polar orthorhombic HfO₂ (space group Pca2_1) with 6.25% of the cations replaced by Al and 6.25% by Nb, zero external stress, one Hf₂₈Al₂Nb₂O₆₄ SQS supercell, one domain, index 1 for the long axis and 3 for the polar axis, pointing along P relative to fluorite | r2SCAN meta-GGA (remark: not checked against measurements) | elastic stiffness C44 90 GPa | elastic stiffness C55 73 GPa | elastic stiffness C66 118 GPa
amorphous SiO₂ with 4.1 OH/nm², reaction [C2F3O2]* + Mo(CO)6 → [C2F3O2]Mo(CO)5* + CO at a full inhibitor layer of CF3COOH (bound by CF3COOH + OH* → C2O2F3* + H2O; 3.4 per nm²), less one molecule per cell,, in-plane cell area 1.45 nm², pressure of the gas 10 Pa | transition-state theory on optB88-vdW//r²SCAN+rVV10 (remark: not checked against measurements; an unconfirmed saddle; one patch of a glass that a learned potential made; the separated products may be too high; the slab has a lower form; with estimated vibrations) | base-10 logarithm of the per-site net rate in s⁻¹ at 150 °C, assuming no competing reactions -8.5 | base-10 logarithm of the per-site net rate in s⁻¹ at 250 °C, assuming no competing reactions -6.8 | base-10 logarithm of the per-site net rate in s⁻¹ at 350 °C, assuming no competing reactions -5.6
am-Ga₂O₃, Ga atom (bonded to 5 O; to 4 O without the defect; 2.42 Å from the defect) at interstitial H (charge -1; as a hydroxyl; nearest metals Ga at 2.4 Å, Ga at 2.4 Å, Ga at 2.5 Å, Ga at 2.8 Å and Ga at 3.2 Å) | r2SCAN meta-GGA (remark: such values missed their lab check; a learned potential made the glass; metals trap two of the electrons, and in HSE06 such forms are almost never as stable as charge +1; includes a lasting rearrangement of the glass) | ⁷¹Ga quadrupolar coupling constant C_Q 22.6 MHz | quadrupolar asymmetry parameter η_Q 0.21
amorphous In-Zn oxide (In:Zn = 1:1), Zn atom (bonded to 5 O; 3.87 Å from the defect) at an O vacancy (charge 0; the missing O was bonded to 1 In and 3 Zn; nearest metals In at 1.7 Å, Zn at 1.7 Å, Zn at 1.7 Å, Zn at 2.6 Å and Zn at 3.3 Å) | HSE06 on r²SCAN geometries (remark: such values missed their lab check; a learned potential made the glass) | ⁶⁷Zn quadrupolar coupling constant C_Q -17.6 MHz
gas-phase dissociation Al(NEt2)3⁻ → Al(NEt2)2 + NEt2⁻ | ωB97M-V//ωB97X-D3(BJ) (remark: not checked against measurements; the ion is at best metastable) | D(0 K) 3.10 eV
amorphous Al₂O₃ with 7.2 OH/nm², reaction O-H* + HfCp(OMe)3 → O-Hf(OMe)3* + CpH (HfCp(OMe)3 = (cyclopentadienyl)trimethoxohafnium), in-plane cell area 1.11 nm² | optB88-vdW//r²SCAN+rVV10 (remark: r2SCAN+rVV10 missed its lab check on barriers; a higher saddle may lie on the way; a lower path may exist; crowded by its periodic images; one patch of a glass that a learned potential made; other bonds change too; the slab has a lower form) | energy barrier with respect to the adsorbed state 1.02 eV | apparent activation energy relative to the separated reactants -0.95 eV
adsorbed Co(CO)₃(NO) on the hydroxylated (1̄11) surface of monoclinic HfO₂, with 2.3 terminal and 2.3 bridging OH groups per nm², molecular adsorption, coverage 0.76 nm⁻² | rev-vdW-DF2//r²SCAN+rVV10 (remark: not checked against measurements; a bond of the surface opens) | energy of adsorption, negative when adsorption is favorable -0.60 eV
dissociative electron capture by gaseous HfH₂F to give HfHF + H⁻ | r²SCAN-D4//ωB97X-D3(BJ) (remark: not checked against measurements; a structure keeps a stray imaginary mode) | 0 K thermochemical threshold energy 2.57 eV
a free-standing (110) film of 8 cation layers cut from monoclinic (P21/c) ZrO2, with 3 HCl taken up on each face per 39 Å² cell | r²SCAN+rVV10 (remark: not checked against measurements; sensitive to the arrangement of H) | magnitude of the vacuum-level step across the film 0.00 eV | ionisation energy minus that of the adsorbate-free film (taken from the bulk valence band edge, mean of both sides) 2.76 eV
adsorbate-free Ru(0001), surface Ru atom (bonded to 9 Ru, and to 2 C and Mo of the adsorbate; 0.2 Å above the adsorbate-free surface's top heavy atom; one of 2 alike) beside reacted Mo(C6H6)2 (split into C12H10Mo (on Ru) and 2 × H (on Ru)), surface coverage 0.99 nm⁻² | RPBE ΔSCF on r²SCAN+rVV10 geometries (remark: its lab check passed, but had no case like this; other products may be lower) | Ru 3d5/2 BE (vs. E_F, one-point calibration to experiment) 279.78 eV | Ru 3d5/2 binding energy shift relative to the substrate peak -0.22 eV
near-interfacial nitrogen vacancy in the SiO₂/GaN(11̄00) system, 0.5 Å into the GaN from interface 1, total charge +2, reaction: H in the N vacancy → the vacancy + H on a nearby anion | r2SCAN meta-GGA (remark: one path at one site in one model; not checked against measurements) | barrier for the forward reaction 2.25 eV | reverse activation energy 2.93 eV | reaction energy ΔE_r (E_FS − E_IS) -0.68 eV
clean (100) surface of silicon with buckled dimers in a p(2×2) arrangement, one impact of a neutral 25 eV H atom, launched straight down at a 0 K slab, toward a spot 0.1 Å from the highest Si atom, on a line 0.10 Å from a top Si and 1.82 Å from another Si 1.4 Å below the top, depths counted down from the highest host atom, negative values lying above it | r²SCAN molecular dynamics (remark: the pseudopotentials make the closest collision's repulsion too low; one trajectory, not a mean) | depth coordinate of the projectile at time 0.1 fs -3.06 Å | depth coordinate of the projectile at time 1 fs -2.43 Å | depth coordinate of the projectile at time 1.9 fs -1.80 Å | depth coordinate of the projectile at time 2.8 fs -1.17 Å | depth coordinate of the projectile at time 3.9 fs -0.63 Å | depth coordinate of the projectile at time 4.4 fs -0.72 Å